Calculations on an O atom (bonded to 1 In and 3 Zn; 2.87 Å from the defect) at an O vacancy holding one H (charge -1; as H on metal; the missing O was bonded to 3 In and 1 Zn; nearest metals In at 1.7 Å, Zn at 2.0 Å, Zn at 2.2 Å, Zn at 2.7 Å and Zn at 3.0 Å) in amorphous indium zinc oxide with an atomic In:Zn ratio of 1:3 with DFT-r2SCAN (remark: such values missed their lab check; a learned potential made the glass; it may ionize in a larger cell; metals trap two of the electrons, and in HSE06 such forms are almost never as stable as charge +1) yield an oxygen-17 quadrupolar coupling C_Q of 0.81 MHz and a quadrupolar asymmetry parameter ηQ of 0.52. With ωB97M-V//ωB97X-D3(BJ), we obtain for the gas-phase ion-pair formation e⁻ + IrF5 → IrF4⁺ + F⁻ + e⁻ (remark: not checked against measurements; a ground state's spin is unsure) a minimum energy thermochemically required for the reaction at 0 K of 10.81 eV.